compound  symmetry  method  remark  ω_max(Γ) [cm^-1]
NbVPd2  P4/mmm  PBEsol  without LO-TO splitting  248